diamond cubic elemental silicon (space group Fd-3m), In-Pt pair (In_Si–Pt_Si), charge +1, atom: Si with 1 Pt at 2.34 Å and 3 Si at 2.36 to 2.37 Å, 2.3 Å from the defect
functional: r2SCAN ΔSCF
remark: such values missed their lab check; one k-point can split like atoms by about 0.3 eV; the frozen core may make Si's shifts 10 to 20% too large
initial-state part of the Si 2p shift (relative to the perfect crystal): 0.64 eV

SiO2/Si(110) interface, Si atom (bonded to 3 Si at 2.34 to 2.39 Å; 2.1 Å from the defect's centre; 6.7 Å into the Si from the interface) at a Si vacancy (charge -1; spin moment 1 μB; 6.7 Å into the Si from the interface) in a stack
functional: PBEsol ΔSCF on HSE06 geometries
remark: atoms' shifts narrowly missed their lab check; one small model of the interface; the frozen core made Si's shifts 12% too large in test molecules; not converged with the cell's size
initial-state part of the Si 2p shift (relative to the same atom without the defect): -0.64 eV